DFT results

## ClCs2I5Ta (I4mm)
r2SCAN+rVV10 results
hole mass (in the ab plane): 5.9 m_e
hole mass (along c): 23 m_e

## Rh$_2$O$_3$(II)
DFT (r2SCAN) results
hole mass (along a): 3.0 m_e
hole mass (along b): 3.0 m_e
hole mass (along c): 3.5 m_e

## BaLaCuS3 (Pnma)
DFT (r2SCAN) results
hole mass (along c): 1.5 m_e
hole mass (along b): 2.2 m_e
hole mass (along a): 2.9 m_e

## SrNi2(PO4)2 (R-3)
r2SCAN+U results
hole mass (in the ab plane): 4.9 m_e
hole mass (along c): 16 m_e